α-cristobalite SiO2(101) slab bearing 4.9 single silanols (≡Si-OH) per square nanometer of surface, band of the bend of OH bonded to Si (mixed with the Si-O stretch of OH bonded to Si; 2 modes per cell) at the reacting site before the step O-HfCl3* + NH3 → O-HfCl2(NH2)* + HCl (earlier: HfCl4 binds at O-H and loses Cl as HCl), 1.6 nm² cell / rev-vdW-DF2 (remark: not checked against measurements) / infrared intensity (per cell, field normal to the surface): 91 km/mol
bare (0001) surface of α-Al2O3, band of the antisymmetric Si-C stretch of CH3 bonded to Si (mixed with the rock of CH3 bonded to Si; one mode per cell) at the reacting site after the step SiMe3(NMe2) → SiMe3* + NMe2*, 1.4 nm² cell / r2SCAN+rVV10 (remark: not checked against measurements; the product may have lower forms) / infrared intensity (per cell, field normal to the surface): 7.6 km/mol
H-covered Si(001)-2×1, band of the twist of BH2 bonded to two Si (one mode per cell) at the reacting site after the step BH3(g) + H* → BH2* + H2(g) (at a surface Si atom), 2.4 nm² cell / r2SCAN+rVV10 (remark: not checked against measurements; this method's intensities are noisy on Si and Ge, and weak ones by twofold or more; the product may have lower forms) / infrared intensity (per cell, field normal to the surface): 0.0 km/mol
Ge(100)-(2×1), with one H on each dimer atom, band of the umbrella of CH3 bonded to Si (3 modes per cell) at the reacting site after the step Ge-H* + SiMe3(NMe2) → Ge-SiMe3* + HNMe2, 1.3 nm² cell / r2SCAN+rVV10 (remark: not checked against measurements; this method's intensities are noisy on Si and Ge, and weak ones by twofold or more; the product may have lower forms) / infrared intensity (per cell, field normal to the surface): 8.0 km/mol
β-Si3N4(0001) covered with NH2 (6.0 nm⁻²) and NH (6.0 nm⁻²), band of the rock of NH2 bonded to Hf and Si (mixed with the twist of NH2 bonded to Hf and Si; one mode per cell) at the reacting site before the step N-HfCl3* + NH3 → N-HfCl2(NH2)* + HCl (earlier: HfCl4 binds at N-H and loses Cl as HCl), 1.5 nm² cell / r2SCAN+rVV10 (remark: not checked against measurements; less sure, as it couples to atoms that were held) / infrared intensity (per cell, field normal to the surface): 0.5 km/mol